formula & system & functional & remark & result \\
\hline
In-Ga-O in the amorphous phase (In:Ga at. ratio 1:5) & Ga atom (neighbours O at 1.82, 1.82, 1.84 and 1.89 Å; nearest metal Ga at 3.15 Å), defect-free, melt-quenched sample 6 & HSE06 ΔSCF on r²SCAN geometries & not checked against measurements; a learned potential made the glass & Ga 2p binding energy relative to the average for gallium in the defect-free film 0.12 eV \\
amorphous Ga-Zn oxide (Ga:Zn = 2:1) & Ga atom (neighbours O at 1.84, 1.90, 2.04 and 2.18 Å; H at 1.55 Å; nearest metal Ga at 2.85 Å; 1.55 Å from the defect) at an O vacancy holding one H (charge -1; as H on metal; the missing O was bonded to 3 Ga; nearest metals Ga at 1.7 Å, Ga at 1.8 Å, Ga at 2.2 Å, Zn at 2.9 Å and Ga at 3.1 Å) & HSE06 ΔSCF on r²SCAN geometries & not checked against measurements; a learned potential made the glass; metals trap two of the electrons; without the cell's charged background, about 0.2 eV higher per unit of positive charge & Ga 2p binding energy relative to the average for gallium in the defect-free film -0.49 eV \\
In-Ga-O in the amorphous phase (In:Ga at. ratio 2:1) & metal with a share of the trapped electrons at an O vacancy holding one H (charge -1; with two electrons trapped on metals) & LAK ΔSCF on r²SCAN geometries & not checked against measurements; a learned potential made the glass; without the cell's charged background, about 0.2 eV higher per unit of positive charge; most sites may ionize in a larger cell; some sites aren't minima in HSE06; some sites include a lasting rearrangement of the glass; most sites are probably less stable than at charge +1 & avg. ΔBE(Ga 2p) (16 Ga sites, vs. mean Ga BE of the defect-free film) -0.63 eV; minimum Ga 2p core-level shift (CLS) across 16 Ga sites, referenced to the mean Ga binding energy in the defect-free film -1.01 eV; highest Ga 2p core-level shift among 16 Ga sites, relative to the mean Ga 2p binding energy of the defect-free film -0.38 eV; Ga 2p core-level shift (CLS) averaged over the 11 sites with 3 O as bonded neighbours and referenced to the mean Ga binding energy in the defect-free film -0.61 eV; Ga 2p core-level shift (CLS) averaged over the 4 sites with 4 O as bonded neighbours and referenced to the mean Ga binding energy in the defect-free film -0.65 eV; avg. ΔBE(In 3d) (26 In sites, vs. mean In BE of the defect-free film) -0.42 eV \\
Ga-Zn-O in the amorphous phase (Ga:Zn at. ratio 5:1) & Ga atom (neighbours O at 1.82, 1.85, 1.87 and 1.89 Å; nearest metal Ga at 2.90 Å), defect-free, melt-quenched sample 3 & HSE06 ΔSCF on r²SCAN geometries & not checked against measurements; a learned potential made the glass & Ga 2p binding energy relative to the average for gallium in the defect-free film 0.43 eV \\